Simulation summary

[transition-state theory on optB88-vdW//r2SCAN+rVV10] a-SiO2 with a surface OH coverage of 4.1 per nm², reaction O-H* + Ta(NMe2)5 → O-Ta(NMe2)4* + HNMe2 (Ta(NMe2)5 = pentakis(dimethylamido)tantalum) at a full inhibitor layer of bis(dimethylamino)dimethylsilane (bound by SiMe2(NMe2)2 + H* → SiC4H12N* + C2H7N; 2.1 per nm²), less one molecule per cell,, 1.45 nm² slab cell, gas phase at 10 Pa (remark: not checked against measurements; one patch of a glass that a learned potential made; the reference layer relaxed to a lower form; the slab has a lower form; with estimated vibrations): log10 of the net turnover frequency in s⁻¹ at 150 °C, neglecting competing reactions = 4.1, log10 of the net turnover frequency in s⁻¹ at 250 °C, neglecting competing reactions = 4.1, log10 of the net turnover frequency in s⁻¹ at 350 °C, neglecting competing reactions = 3.9
[transition-state theory on optB88-vdW//r2SCAN+rVV10] Ru (0001), bare, reaction Si(OH)(OtBu)3 → C12H27O4Si* + H* (by O-H scission; Si(OH)(OtBu)3 = tris(tert-butoxy)(hydroxy)silane), 1.01 nm² slab cell, gas phase at 10 Pa (remark: r2SCAN+rVV10 missed its lab check on sticking probabilities; crowded by its periodic images; with estimated vibrations): log10 of the net turnover frequency in s⁻¹ at 150 °C, neglecting competing reactions = 4.2, log10 of the net turnover frequency in s⁻¹ at 250 °C, neglecting competing reactions = 4.2, log10 of the net turnover frequency in s⁻¹ at 350 °C, neglecting competing reactions = 4.1, log10 of the net turnover frequency in s⁻¹ at 450 °C, neglecting competing reactions = 4.1
[transition-state theory on r2SCAN+rVV10] a-Si3N4 slab terminated by NH2 (4.3 nm⁻²) and NH (4.3 nm⁻²), reaction N-H* + RuCpEt(CO)2 → N-RuEt(CO)2* + CpH (RuCpEt(CO)2 = dicarbonyl(cyclopentadienyl)(ethyl)ruthenium) at a full inhibitor layer of acetylacetone (enol) (bound by Hacac + NH2* → C5H7O2* + NH3; 3.4 per nm²), less one molecule per cell,, 1.16 nm² slab cell, gas phase at 10 Pa (remark: not checked against measurements; an unconfirmed saddle; its edge-sharing tetrahedra may be unusually reactive; one patch of a glass that a learned potential made; the separated products may be too high; the slab has a lower form; with estimated vibrations): log10 of the net turnover frequency in s⁻¹ at 150 °C, neglecting competing reactions = -21.2, log10 of the net turnover frequency in s⁻¹ at 250 °C, neglecting competing reactions = -17.5, log10 of the net turnover frequency in s⁻¹ at 350 °C, neglecting competing reactions = -14.9
[transition-state theory on r2SCAN+rVV10] W (110), bare, reaction MoCp2H2 → C10H11Mo* + H* (by C-H scission; MoCp2H2 = bis(cyclopentadienyl)dihydridomolybdenum) at a full inhibitor layer of butanethiol (bound by BuSH → C4H9* + S* + ½ H2; 2.7 per nm²), 1.48 nm² slab cell, gas phase at 10 Pa (remark: not checked against measurements; from a constrained structure, not a true saddle; the inhibitors move aside, over an unknown barrier; the top may be a constrained point on the way into the layer; with estimated vibrations): log10 of the net turnover frequency in s⁻¹ at 150 °C, neglecting competing reactions = -7.0, log10 of the net turnover frequency in s⁻¹ at 250 °C, neglecting competing reactions = -5.9, log10 of the net turnover frequency in s⁻¹ at 350 °C, neglecting competing reactions = -5.1